crystal	symmetry	case	method	result	experiment
RbAgHfTe3	Cmcm	-	DFT-PBE	volumetric mass density 6.36 g cm⁻³; formation energy ΔE_cp relative to the most competing phases 43 meV per atom; cohesive energy of the solid 3.56 eV per atom; DOS at the Fermi level 0.07 per eV per atom	-
Ta3Ni2SiB	Fd-3m	NM calculation	DFT-r2SCAN	volumetric mass density 12.55 g cm⁻³; cohesive energy of the solid 6.83 eV per atom; DOS at the Fermi level 0.506 per eV per atom	-
YbLuCd2	Fm-3m	-	DFT-r2SCAN	volumetric mass density 9.47 g cm⁻³; cohesive energy of the solid 2.48 eV per atom; DOS at the Fermi level 0.88 per eV per atom	-
GdNi2Ge2	I4/mmm	-	DFT-r2SCAN	volumetric mass density 8.65 g cm⁻³; formation energy ΔE_cp relative to the most competing phases -43 meV per atom; cohesive energy of the solid 4.91 eV per atom; DOS at the Fermi level 0.66 per eV per atom	-
SnO2	Cmmm	-	DFT-HSE06	volumetric mass density 6.36 g cm⁻³	SnO2 (cassiterite, P42/mnm): density 6.95 g/cm³ (single crystal)
Ba2Co2O5	Ama2	-	r2SCAN+U	volumetric mass density 5.63 g cm⁻³	-
cubic CaZrO3	-	-	vdW-DF-cx	volumetric mass density 4.30 g cm⁻³; formation energy ΔE_cp relative to the most competing phases 200 meV per atom	CaZrO3 (perovskite type, Pnma): density 4.621 g/cm³ (X-ray cell volume)
TaCo3Si2	P6/mmm	-	DFT-PBE	volumetric mass density 9.35 g cm⁻³; formation energy ΔE_cp relative to the most competing phases 177 meV per atom; cohesive energy of the solid 5.82 eV per atom; DOS at the Fermi level 0.97 per eV per atom	-
TlBa2SbO6	C2/m	-	DFT-r2SCAN	volumetric mass density 7.74 g cm⁻³; formation energy ΔE_cp relative to the most competing phases -61 meV per atom; cohesive energy of the solid 4.69 eV per atom	-
CsNaPtP2	Cmcm	-	r2SCAN+rVV10	volumetric mass density 5.51 g cm⁻³; formation energy ΔE_cp relative to the most competing phases 34 meV per atom; cohesive energy of the solid 3.66 eV per atom	-
SrNi5GeSi2	Cmcm	NM calculation	DFT-r2SCAN	volumetric mass density 6.55 g cm⁻³; cohesive energy of the solid 4.76 eV per atom; DOS at the Fermi level 0.47 per eV per atom	-
CaPt2B	P6222	-	DFT-PBE	volumetric mass density 11.06 g cm⁻³; formation energy ΔE_cp relative to the most competing phases -5 meV per atom; cohesive energy of the solid 5.60 eV per atom; DOS at the Fermi level 0.45 per eV per atom	-
Na2GeTeO6	P21/c	-	DFT-r2SCAN	volumetric mass density 5.50 g cm⁻³; cohesive energy of the solid 4.11 eV per atom	-
NaRe2O6	P4/mmm	-	DFT-r2SCAN	volumetric mass density 7.48 g cm⁻³; formation energy ΔE_cp relative to the most competing phases 27 meV per atom; cohesive energy of the solid 5.53 eV per atom; DOS at the Fermi level 0.23 per eV per atom	-
FeTiI4	P-3m1	-	r2SCAN+U+rVV10	volumetric mass density 5.08 g cm⁻³; formation energy ΔE_cp relative to the most competing phases 9 meV per atom	-
FePd3B	Pm-3m	-	DFT-r2SCAN	volumetric mass density 9.18 g cm⁻³; formation energy ΔE_cp relative to the most competing phases 268 meV per atom; cohesive energy of the solid 4.60 eV per atom; DOS at the Fermi level 0.81 per eV per atom	-